{"formula": "MgZrO₃", "sg": "R3c", "xc": "HSE06", "computed E_gap [eV]": 6.46}